First-principles data

the NaPt2S3(0001) surface (P-3m1) was studied in r2SCAN+rVV10, where its surface energy σ equals 0.33 J m-2.
the SiTe2(310) surface (Ibam) was studied in DFT-r2SCAN, where its surface energy σ equals 0.05 J m-2.
Within DFT-r2SCAN, the (100) surface of BaGa3AlThN6 (P1) is found to have a surface energy σ of 1.15 J m-2.
Within DFT-r2SCAN, the (211) surface of Co6Ni8CuGa (I4/mmm) is found to have a surface energy σ of 2.35 J m-2.
Within DFT-r2SCAN, the LiSn4(10-11) surface (P-6m2) is found to have a surface energy σ of 0.38 J m-2.
the CoHSiSr(001) surface (P4/nmm) (spin-restricted) was studied in DFT-r2SCAN, where its surface energy σ equals 1.14 J m-2.
the Cl4OW(100) surface (I4) was studied in r2SCAN+rVV10, where its surface energy σ equals 0.14 J m-2.
Within DFT-r2SCAN, the MgN2Ru(120) surface (Pna2_1) is found to have a surface energy σ of 1.03 J m-2.
Within DFT-r2SCAN, the La2O2Te(105) surface (I4/mmm) is found to have a surface energy σ of 0.76 J m-2.
Within DFT-r2SCAN, the GaGePSi(01-12) surface (R3m) (remark: may be polar) is found to have a surface energy σ of 1.17 J m-2.
Within DFT-r2SCAN, the (101) surface of Ag2ZnTiTe4 (I-42m) is found to have a surface energy σ of 0.17 J m-2.
Within DFT-r2SCAN, the (10-12) surface of C40 TaSi2 (P6422) is found to have a surface energy σ of 2.27 J m-2.